Computed values

Compound & Case & Method & Remark & Result \\
\hline
a free-standing (010) film of 6 cation layers cut from polar orthorhombic (Pca21) HfO2 & polar axis c, with 1 NH3 taken up on each face per 26 Å² cell & r2SCAN on r2SCAN+rVV10 geometries & not checked against measurements; sensitive to the arrangement of H & absolute value of the vacuum-level discontinuity across the film 0.01 eV \\
unsupported 6-cation-layer ZrO$_2$ (001) slab cleaved from the tetragonal P42/nmc phase & reference cell for hkl: 3.6 × 3.6 × 5.2 Å, adsorbate loading per face: 4 H$_2$O per 26 Å² & HSE06 on r2SCAN+rVV10 geometries & not checked against measurements; it may have no barrier to the lower form; some molecules are loosely bound and turn easily; sensitive to the arrangement of H; only metastable & absolute value of the vacuum-level discontinuity across the film 0.02 eV; ionisation potential shift relative to the clean slab (measured from the bulk valence band maximum, averaged over the two faces) -0.60 eV \\
free-standing (010) slab of polar orthorhombic (Pca21) Hf$_{0.5}$Zr$_{0.5}$O$_2$ with 6 cation layers & polar axis: c, ordering: alternate Hf and Zr planes, adsorbate loading per face: 1 HF per 27 Å² & r2SCAN+rVV10 & not checked against measurements; sensitive to the arrangement of H & absolute value of the vacuum-level discontinuity across the film 0.00 eV; ionisation potential shift relative to the clean slab (measured from the bulk valence band maximum, averaged over the two faces) 0.58 eV \\